| formula | space group | case | functional | result |
|---|---|---|---|---|
| SnSeO5 | C2/c, No. 15 | - | r2SCAN | electron band mass 0.45 mₑ |
| carbon disulphide | Pnma, No. 62 | - | PBEsol+D3(BJ) | softest optical mode frequency at q = 0 (negative if unstable) 24.37 1/cm |
| LuScSi | I4/mmm, No. 139 | - | r2SCAN | length of lattice vector a 4.160 Å; unit-cell edge length c 15.09 Å; density 6.309 g/cm3; mean nearest-neighbour distance 2.878 Å; smallest first-neighbour distance of scandium 2.872 Å; distance from Sc to its farthest first-shell neighbor 2.942 Å |
| C6HI2N3O6 | C2 | at 1.5 GPa | PBEsol+D3(BJ) | calculated band gap E_g 1.74 eV |